Computed values

HSE06 gives ordered Cu₂Al₀.₅In₀.₅S₃ [Cm, No. 8] (+1% uniaxial deformation along [001]) a calculated band-gap energy of 0.0 eV.
PBEsol+DMFT gives C₆H₁₈Cr₂N₁₂ [R3̄, No. 148] (+0.8% uniaxial deformation along [11̄00]) a largest long-lived d-shell local moment in the paramagnetic state of 3.102 μB and a maximum equal-time d-shell moment of 3.257 μB.
GW (G0W0 from PBEsol) gives Ge₂H₁₂B₂N₂ [P2₁/c, No. 14] (pressurized to 3 GPa) a calculated direct gap Eg,dir of 5.444 eV.
WC predicts that TiV₅Mo₂ [I4/mmm, No. 139] has a calculated band-gap energy of 0.0 eV.
rev-vdW-DF2 gives NbPt₂SSe₅ [Cm, No. 8] a formation energy of -0.5 eV per atom.
LDA gives alpha-MoGe₂ (remark: doubtful: it includes the strain energy of another functional's geometry) a formation energy of -0.3 eV per atom.
r²SCAN gives Ti₃Si₅Ge [C2, No. 5] (-2.25% uniaxial deformation along [100]) a lattice constant a of 4.634 Å, a lattice parameter b of 8.247 Å, a c lattice constant of 6.612 Å, a mass per unit volume of 4.687 g/cm3, a mean nearest-neighbour (NN) spacing of 2.564 Å and a minimum distance from Si to its nearest neighbors of 2.540 Å.
HSE06+D3(BJ) gives VS₂H [R3m, No. 160] (remark: without LO-TO splitting) an ω_max(Γ) of 1411 cm⁻¹.
MACE-MPA-0 (machine-learned potential) predicts that AgCu2MnSe4 [Aem2] has a bulk modulus K of 55 GPa.
WC predicts that Sc₄CoCu₃ [P4/mmm, No. 123] ((001) biaxial strain, ε = -3.6%) (remark: doubtful) has a maximum local spin moment of 0.409 μB.
B1WC gives CrCl₂ [Cmc2₁, No. 36] (remark: not the ground state) a calculated band-gap energy of 2.8 eV.
PBEsol gives AuIF₆ [Fm3̄m, No. 225] a formation energy of -1.2 eV per atom.
rVV10 gives C₁₂H₁₆CdN₂S₈ [C2/m, No. 12] ((010) biaxial strain, ε = -0.8%) an effective mass of electrons of 1.46 mₑ.
SCAN+rVV10 predicts that Zn₄BiSe₂Cl [I4/mmm, No. 139] has a volume of 20 Å3/atom.
HSE06+D3 predicts that C₆H₈P₂ [P2₁/c, No. 14] has a calculated band-gap energy of 2.0 eV.
LDA predicts that ordered Hf₀.₅Zr₀.₅Pd₃ [P4/mmm, No. 123] (remark: doubtful: it includes the strain energy of another functional's geometry) has a formation energy of -0.9 eV per atom.